| compound | space group | case | theory | remark | result |
|---|---|---|---|---|---|
| amorphous HfO2 with 6.7 OH per nm² | - | Ta atom (bonded to 5 N, and to O of the surface) of intact adsorbed Ta(NMe2)5, coverage 0.84 per nm² | r2SCAN ΔSCF on r2SCAN+rVV10 geometries | its lab check passed, but had no case like this; one small patch, and a learned potential made the glass; its calibration, in a metal, may not carry over; a bond of the surface opens; less sure for a transition metal in a compound | BE(Ta 4f7/2) relative to E_vac of the surface prior to adsorption (single-line experimental calibration) 29.40 eV |
| Ti | #194 | migration of the Cl interstitial, 1 bar Cl2 atmosphere, fastest transport direction, lying in the (001) plane, ideal dilute solution assumed, compound formation excluded | RPBE + harmonic transition-state theory on rescaled r2SCAN geometries and vibrations | not checked against measurements | log10 permeability in atoms/(m·s) at 100 °C 1.5; log10 permeability in atoms/(m·s) at 400 °C 8.6; log10 permeability in atoms/(m·s) at 800 °C 11.9 |
| clean InP(110) | - | Si atom (in Cl2HSi; bonded to H and 2 Cl, and to P of the surface) of reacted SiHCl3 (split into Cl2HSi (on P) and Cl (on In)), surface concentration Γ = 0.68 nm⁻² | r2SCAN on r2SCAN+rVV10 geometries | other products may be lower | Si Bader charge (ground state) 2.56 e; Bader charge of Si with the core hole (hole charge included) 1.41 e; adsorbate's uptake of Bader electrons in response to core ionisation (overstates the charge transfer) 1.11 |
| uncovered (110) face of molybdenum | - | band of the antisymmetric deformation of CH3 bonded to N (the lower in wavenumber of 2 such; 2 modes per cell) at the reacting site before the step NMe2* → NMe* + CH3* (earlier: NMe2 is adsorbed alone), computational cell 1.1 nm² in area | r2SCAN+rVV10 | such values missed their lab check in r2SCAN+rVV10 | min. harmonic freq. in the band 1374 1/cm; maximum harmonic wavenumber among the band's modes 1390 1/cm |